DFT results

compound & symmetry & theory & remark & formation energy referenced to the I4/mmm phases of ScRu2As2 and ScIr2As2 [meV atom⁻¹] \\
\hline
ScIrRuAs2 & F222, No. 22 & rSCAN & doubtful: it includes the strain energy of another functional's geometry & -22.68 \\